| crystal | symmetry | case | functional | remark | result |
|---|---|---|---|---|---|
| Pt7Ni | Fm-3m | Ag substituting for Ni, 1 in 4 | HSE06 | doubtful: the cells may be in different spin or electronic states, so their differences needn't come from the stated change | near-Fermi-level density of states (DOS, window half-width ≈ 0.4 eV) 0.702 states/eV per atom; degree of spin polarisation around E_F -37.31 %; total magnetization of the cell 15.85 μB; largest on-site spin moment 1.097 μB |
| Hf3TiBi2P2 (11-20) surface | P3m1 | 9.4 Å thick layer | LDA | - | work function Φ 4.21 eV |
| LaYCo2 | Amm2 | - | PET-OMat-S (machine-learned potential) | - | formation energy from the elements -0.11 eV per atom |
| Li2AuSn2 | Fddd | Au-site Pt (Pt_{Au}), sublattice concentration 1/6 | LDA | doubtful: it includes the strain energy of another functional's geometry | energy of substitution -0.41 eV |
| In2Ga3Sb5 | F222 | Hg substituting for Ga (site 2 of 2), 1 in 9 | r²SCAN | - | a 6.320 Å; cell parameter along the b axis 6.327 Å; unit-cell parameter c 31.62 Å; average nearest-neighbor distance at the 4-coordinate dopant site 2.780 Å; volumetric strain based on volume per atom 0.941 % |
| 2H-copper(I) aluminate | - | Cu-site Cd (Cd_{Cu}), sublattice concentration 1/8 | BEEF-vdW | doubtful: it includes the strain energy of another functional's geometry | energy of substitution 1.33 eV |
| TiWN | I41md | (110) surface, 4.5 Å film | GGA-PBEsol | - | work function Φ 3.82 eV |
| Sn2Te5 | C2/m | (100) surface, 17.5 Å film | HSE06 | - | electron affinity χ 3.71 eV |